Calculated properties

## GaSiBr3 (P2/m)
r²SCAN+rVV10 results
heat of formation: -0.68 eV per atom

## KNi2Te2 (I4/mmm), double counting: fixed, kelvin: 600
PBEsol+DMFT at 600 K with a fixed double counting results
magnetic-ion PDOS normalized to the total DOS at the poorer DMFT gap edge (0 when the gap is absent or determined by a wide band): 0.0 %

## orthorhombic rubidium perchlorate
r²SCAN+rVV10 results
net magnetization: 0.00 μB/atom

## boron oxyfluoride (BOF) (P2_1)
r²SCAN+D4 results
D_calc: 2.21 g/cm^3